Calculations on an F atom (in ClF2; bonded to Cl; accepting an H bond from O) of reacted ClF3 (split into ClF2 (on O and Zn) and F (on Zn)) on hydroxyl-terminated wurtzite ZnO(0001) with bridging OH at a surface density of 5.6 nm⁻² (coverage 0.92 per nm²) with HSE06 ΔSCF on r2SCAN+rVV10 geometries (remark: not checked against measurements; the slab has an unscreened polarization field; other products may be lower; less sure, as electrons probably drifted into a level that the hole pulls down) yield a F 1s core-electron binding-energy shift relative to molecular ClF3 in the gas phase, F bound to Cl, mean over 3 atoms of -5.04 eV.
Calculations on an F atom (in F5W; bonded to W; F-W 1.85 Å; one of 4 alike) of the adsorbed product of the step O-H* + WF6 → O-WF5* + HF on OH/H-terminated GaAs(110) (one OH on each top-layer Ga, one H on each top-layer As) (coverage 0.74 per nm²) with HSE06 ΔSCF on r2SCAN+rVV10 geometries (remark: not checked against measurements; the surface is metastable, as it has a lower form; the product may have lower forms; less sure, as electrons probably drifted into a level that the hole pulls down) yield a ΔBE(F 1s) vs. F bonded to W in WF6(g) of -2.95 eV.
With r2SCAN ΔSCF on r2SCAN+rVV10 geometries, we obtain for an F atom (bonded to Al of the surface; the lower in binding energy of 2 such; one of 2 alike) of reacted hexafluorobutadiene (split into 3 × F (on Al) and C4F3 (on Al and N)) on pristine AlN(10-10) (coverage 1.08 per nm²) (remark: not checked against measurements; other products may be lower) a core-level F 1s binding-energy shift (relative to F bonded to C in gaseous C4F6, a weighted mean over 6 such atoms) of -5.39 eV, an initial-state part of the F 1s shift (relative to F bonded to C in gaseous C4F6, a weighted mean over 6 such atoms) of -4.21 eV and a final-state (screening) part of the F 1s shift (relative to F bonded to C in gaseous C4F6, a weighted mean over 6 such atoms) of -1.18 eV.
Calculations on an F atom (in ClF2; bonded to Cl) of reacted ClF3 (split into ClF2 (on Hf and O) and F (on Hf)) on hydroxylated monoclinic HfO2(001), with 7.6 bridging OH per nm² (coverage 0.95 per nm²) with PBEsol ΔSCF on r2SCAN+rVV10 geometries (remark: not checked against measurements; other products may be lower; less sure, as electrons probably drifted into a level that the hole pulls down) yield a F 1s core-electron binding-energy shift relative to molecular ClF3 in the gas phase, F bound to Cl, mean over 3 atoms of -1.94 eV.
With PBEsol ΔSCF on r2SCAN+rVV10 geometries, we obtain for an F atom (bonded to N of the surface) of reacted SF6 (split into F3S (on N), F (on N) and 2 × F (on Ga)) on pristine GaN(10-10) (coverage 1.01 per nm²) (remark: not checked against measurements; other products may be lower; less sure, as electrons probably drifted into a level that the hole pulls down) a ΔBE(F 1s) vs. F bonded to S in SF6(g) of -4.14 eV.
With PBEsol ΔSCF on r2SCAN geometries, we obtain for Al on Si's site next to F on C's site in 4H-SiC (P63mc) (4H polytype, charge 0, on the C site with 4 Si at 1.89 Å and the Si site with 4 C at 1.89 to 1.90 Å, atom: F with 1 Si at 1.70 Å and 1 Al at 1.85 Å, part of the defect) (remark: such values missed their lab check, which had only other elements) a F 1s core-level shift with respect to F_C in the +1 charge state of -0.49 eV.
Calculations on an F atom (in F5Mo; bonded to Mo; F-Mo 1.82 Å; one of 3 alike) of reacted MoF6 (split into F5Mo (on O and Sn) and F (on Sn)) on clean rutile SnO2(110) (coverage 0.78 per nm²) with HSE06 ΔSCF on r2SCAN+rVV10 geometries (remark: not checked against measurements; other products may be lower; less sure, as electrons probably drifted into a level that the hole pulls down) yield a ΔBE(F 1s) vs. F bonded to Mo in MoF6(g) of -1.10 eV.
With HSE06 ΔSCF on r2SCAN geometries, we obtain for a Ga_Ge-F_i pair in diamond-cubic Ge (at the measured lattice, charge 0, atom: F with 1 Ge at 1.86 Å and 1 Ga at 1.93 Å, part of the defect) (remark: such values missed their lab check, which had only other elements; one k-point can split like atoms by about 0.3 eV) a F 1s core-level binding energy shift relative to interstitial F in charge state -1 of 3.39 eV.